Ru(0001)-(2×2) with 0.25 ML of O in hcp sites, surface Ru atom (bonded to H, O and 9 Ru; 1.1 Å below the adsorbate-free surface's top heavy atom) beside the adsorbed product of the step H2O → OH* + H* (H2O dissociates at a bond to H), θ = 0.99 nm⁻² by PBEsol ΔSCF on r2SCAN+rVV10 geometries (remark: the product may have lower forms) -> ruthenium 3d5/2 electron binding energy below the Fermi level after calibration against a single experimental peak 280.04 eV, ruthenium 3d5/2 core-electron binding energy shift (ΔCEBE) from the same level in the substrate 0.04 eV
bare, unpassivated (110) RuAl, surface Ru atom (bonded to 6 Al and 4 Ru, and to C and O of the adsorbate; 0.1 Å above the adsorbate-free surface's top heavy atom; one of 3 alike) beside intact adsorbed Mo(CO)6, θ = 1.00 nm⁻² by RPBE ΔSCF on r2SCAN+rVV10 geometries (remark: its lab check passed, but had no case like this; its calibration, in a metal, may not carry over; at best metastable, as a reacted form is lower) -> ruthenium 3d5/2 electron binding energy below the Fermi level after calibration against a single experimental peak 278.97 eV